Simulation summary

HSE06+rVV10 on r²SCAN+rVV10 geometries run on Mn adatom on free-standing single-layer hexagonal BN with a four-atom vacancy (one N plus its three nearest neighbours) whose 6 rim atoms are singly H-terminated, where it lands, in a periodic sheet of 74 atoms finished: top filled electronic level, measured from the vacuum level on the side where the atom sits = -4.80 eV, E_LUMO − E_vac (atom side) = -1.75 eV
r²SCAN+rVV10 run on one Ti atom on free-standing monolayer h-BN with a six-atom hole (one ring) whose 6 rim atoms each carry one H, where it lands, in a periodic sheet of 72 atoms finished: top filled electronic level, measured from the vacuum level on the side where the atom sits = -3.30 eV, E_LUMO − E_vac (atom side) = -2.09 eV
r²SCAN+rVV10 run on one Mo atom on free-standing monolayer 1H-MoS2 with a 21.8° tilt boundary of pentagons and heptagons, with Mo-Mo bonds, where it lands, in a periodic sheet of 120 atoms (remark: the cell has a second, opposite boundary) finished: top filled electronic level, measured from the vacuum level on the side where the atom sits = -5.37 eV, E_LUMO − E_vac (atom side) = -5.13 eV
r²SCAN+rVV10 run on one Ga atom on free-standing monolayer 1H-MoS2 with two neighbouring empty S columns, where it lands, in a periodic sheet of 77 atoms finished: top filled electronic level, measured from the vacuum level on the side where the atom sits = -5.58 eV, E_LUMO − E_vac (atom side) = -4.97 eV
HSE06+rVV10 on r²SCAN+rVV10 geometries run on single Mn atom on freestanding pristine monolayer GaS, where it lands, in a periodic sheet of 64 atoms finished: top filled electronic level, measured from the vacuum level on the side where the atom sits = -3.85 eV, E_LUMO − E_vac (atom side) = -3.51 eV
r²SCAN+rVV10 run on one Ca atom on free-standing monolayer h-BN with a four-atom hole (one N and its three neighbours) whose 6 rim atoms are replaced by O, where it lands, in a periodic sheet of 68 atoms finished: top filled electronic level, measured from the vacuum level on the side where the atom sits = -2.20 eV, E_LUMO − E_vac (atom side) = -1.62 eV
r²SCAN+rVV10 run on one Au atom on free-standing monolayer 1H-MoS2 with Nb in place of one Mo, where it lands, in a periodic sheet of 81 atoms finished: top filled electronic level, measured from the vacuum level on the side where the atom sits = -5.76 eV, E_LUMO − E_vac (atom side) = -4.89 eV
r²SCAN+rVV10 run on isolated Cu atom on suspended defect-free single-layer h-BN, strained 4% biaxially in tension, where it lands, in a periodic sheet of 72 atoms finished: top filled electronic level, measured from the vacuum level on the side where the atom sits = -4.18 eV, E_LUMO − E_vac (atom side) = -2.60 eV
r²SCAN+rVV10 run on single Hf atom on Se-deficient freestanding monolayer 1T-PtSe2, one Se atom removed from the top surface, where it lands from above, in a periodic sheet of 47 atoms finished: top filled electronic level, measured from the vacuum level on the side where the atom sits = -5.46 eV, E_LUMO − E_vac (atom side) = -4.10 eV
HSE06+rVV10 on r²SCAN+rVV10 geometries run on one Pt atom on free-standing monolayer h-BN with a four-atom hole (one N and its three neighbours), where it lands, in a periodic sheet of 68 atoms finished: top filled electronic level, measured from the vacuum level on the side where the atom sits = -6.53 eV, E_LUMO − E_vac (atom side) = -5.28 eV
HSE06+rVV10 on r²SCAN+rVV10 geometries run on one Sb atom on free-standing pristine monolayer 1H-MoS2, where it lands, in a periodic sheet of 81 atoms finished: top filled electronic level, measured from the vacuum level on the side where the atom sits = -5.06 eV, E_LUMO − E_vac (atom side) = -4.25 eV
HSE06+rVV10 on r²SCAN+rVV10 geometries run on Ir single atom + V_S(top) + V_S(bottom), same column, in free-standing 1H-WS2 monolayer, where it lands, in a periodic sheet of 79 atoms finished: top filled electronic level, measured from the vacuum level on the side where the atom sits = -5.83 eV, E_LUMO − E_vac (atom side) = -4.26 eV
r²SCAN+rVV10 run on one Sc atom on a freestanding ML h-BN membrane with a double-vacancy (DV) defect, where it lands, in a periodic sheet of 70 atoms finished: top filled electronic level, measured from the vacuum level on the side where the atom sits = -3.07 eV, E_LUMO − E_vac (atom side) = -1.97 eV
r²SCAN+rVV10 run on single Au atom on freestanding 1H-WS2 monolayer with one S vacancy in the top S layer, where it lands from above, in a periodic sheet of 80 atoms finished: top filled electronic level, measured from the vacuum level on the side where the atom sits = -4.62 eV, E_LUMO − E_vac (atom side) = -4.30 eV
r²SCAN+rVV10 run on one Al atom on free-standing monolayer h-BN with a single B vacancy, at 6% biaxial tension, where it lands, in a periodic sheet of 71 atoms finished: top filled electronic level, measured from the vacuum level on the side where the atom sits = -6.18 eV, E_LUMO − E_vac (atom side) = -1.32 eV
r²SCAN+rVV10 run on one Li atom on free-standing pristine monolayer 1H-WSe2, at 4% biaxial tension, where it lands, in a periodic sheet of 81 atoms (remark: the spin state depends on the k-mesh) finished: top filled electronic level, measured from the vacuum level on the side where the atom sits = -4.01 eV, E_LUMO − E_vac (atom side) = -3.91 eV
r²SCAN+rVV10 run on one W atom on free-standing monolayer 1H-WSe2 with two neighbouring empty Se columns, where it lands, in a periodic sheet of 77 atoms finished: top filled electronic level, measured from the vacuum level on the side where the atom sits = -5.00 eV, E_LUMO − E_vac (atom side) = -4.23 eV
HSE06+rVV10 on r²SCAN+rVV10 geometries run on one Ru atom on a free-standing pristine HfS2 monolayer with the octahedral 1T structure, where it lands, in a periodic sheet of 48 atoms finished: top filled electronic level, measured from the vacuum level on the side where the atom sits = -6.45 eV, E_LUMO − E_vac (atom side) = -4.62 eV
HSE06+rVV10 on r²SCAN+rVV10 geometries run on single Ir atom on freestanding pristine monolayer GaSe, where it lands, in a periodic sheet of 64 atoms finished: top filled electronic level, measured from the vacuum level on the side where the atom sits = -4.58 eV, E_LUMO − E_vac (atom side) = -3.73 eV
HSE06+rVV10 on r²SCAN+rVV10 geometries run on single Cu atom on freestanding 1H-MoTe2 monolayer with one Te vacancy in the top Te layer, where it lands from above, in a periodic sheet of 62 atoms finished: top filled electronic level, measured from the vacuum level on the side where the atom sits = -5.12 eV, E_LUMO − E_vac (atom side) = -4.16 eV
HSE06+rVV10 on r²SCAN+rVV10 geometries run on one Hf atom on a free-standing pristine PtS2 monolayer with the octahedral 1T structure, where it lands, in a periodic sheet of 48 atoms finished: top filled electronic level, measured from the vacuum level on the side where the atom sits = -5.62 eV, E_LUMO − E_vac (atom side) = -4.42 eV
r²SCAN+rVV10 run on single Hf atom on freestanding 1H-WSe2 monolayer with one Se vacancy in the top Se layer, where it lands from above, in a periodic sheet of 80 atoms finished: top filled electronic level, measured from the vacuum level on the side where the atom sits = -4.89 eV, E_LUMO − E_vac (atom side) = -3.42 eV
HSE06+rVV10 on r²SCAN+rVV10 geometries run on single Ir atom on free-standing pristine h-BN monolayer, where it lands, in a periodic sheet of 72 atoms finished: top filled electronic level, measured from the vacuum level on the side where the atom sits = -5.04 eV, E_LUMO − E_vac (atom side) = -2.67 eV
r²SCAN+rVV10 run on Sn single atom + V_Se(top) + V_Se(bottom), same column, in free-standing 1H-MoSe2 monolayer, where it lands, in a periodic sheet of 79 atoms finished: top filled electronic level, measured from the vacuum level on the side where the atom sits = -5.12 eV, E_LUMO − E_vac (atom side) = -4.49 eV
r²SCAN+rVV10 run on Cr/1H-MoS2 free-standing monolayer with two adjacent top-face S monovacancies (one Cr atom), where it lands from above, in a periodic sheet of 79 atoms finished: top filled electronic level, measured from the vacuum level on the side where the atom sits = -5.41 eV, E_LUMO − E_vac (atom side) = -4.82 eV
r²SCAN+rVV10 run on Ag single atom + V_S(top) + V_S(bottom), same column, in free-standing 1H-WS2 monolayer, where it lands, in a periodic sheet of 79 atoms finished: top filled electronic level, measured from the vacuum level on the side where the atom sits = -4.70 eV, E_LUMO − E_vac (atom side) = -4.26 eV
r²SCAN+rVV10 run on one Ta atom on free-standing monolayer 1H-MoTe2 with two Te vacancies, one in each face and as close as they can be, where it lands, in a periodic sheet of 61 atoms finished: top filled electronic level, measured from the vacuum level on the side where the atom sits = -4.56 eV, E_LUMO − E_vac (atom side) = -3.94 eV
r²SCAN+rVV10 run on free-standing pristine monolayer 1H-MoS2, at 4% biaxial tension finished: ε_HOMO relative to E_vac = -5.91 eV, lowest unoccupied eigenvalue aligned to the vacuum level = -5.02 eV
r²SCAN+rVV10 run on single In atom on freestanding pristine monolayer 1H-MoS2, where it lands, in a periodic sheet of 81 atoms (remark: the spin state depends on the k-mesh) finished: top filled electronic level, measured from the vacuum level on the side where the atom sits = -4.02 eV, E_LUMO − E_vac (atom side) = -3.94 eV
HSE06+rVV10 on r²SCAN+rVV10 geometries run on one palladium atom on a suspended hexagonal BN single layer with a four-atom nanopore centred on a missing N site, its three neighbours also missing, where it lands, in a periodic sheet of 68 atoms finished: top filled electronic level, measured from the vacuum level on the side where the atom sits = -6.45 eV, E_LUMO − E_vac (atom side) = -5.25 eV
HSE06+rVV10 on r²SCAN+rVV10 geometries run on one Co atom on free-standing single-layer h-BN with one missing B atom, under 6% biaxial tensile strain, where it lands, in a periodic sheet of 71 atoms finished: top filled electronic level, measured from the vacuum level on the side where the atom sits = -6.75 eV, E_LUMO − E_vac (atom side) = -3.65 eV
r²SCAN+rVV10 run on one Ag atom on free-standing monolayer 1H-MoS2 with a vacancy of one Mo and three of its S neighbours (cut from the upper face), where it lands from above, in a periodic sheet of 77 atoms finished: top filled electronic level, measured from the vacuum level on the side where the atom sits = -5.54 eV, E_LUMO − E_vac (atom side) = -5.08 eV